Calculated properties

Q: What does r²SCAN give for yttrium at the (10-11)[1-210] symmetric tilt grain boundary in hcp ruthenium (most open Ru substitutional site, solute coverage 1/0.66 nm⁻²) (remark: this method missed its lab check)?
A: The segregation energy relative to a substitutional site in bulk Ru (negative = favorable segregation) is -0.77 eV.